First-principles data

AM05 predicts that rock-salt CsF (Fm-3m) has an effective mass of electrons of 0.41 m0.